DFT results

| compound | symmetry | method | result |
|---|---|---|---|
| dimorphite (tetraarsenic trisulfide) | - | mBEEF | hole effective mass (harmonic mean over directions) 2.170 mₑ |
| MoCr3Al2C2 | P3m1 | MS-PBEl | formation energy per atom 0.0 eV/atom |